- tetragonal ScIrSi3 in No. 107: DFT (r2SCAN) (remark: without LO-TO splitting) maximum zone-center phonon frequency (no LO-TO splitting) 459 cm-1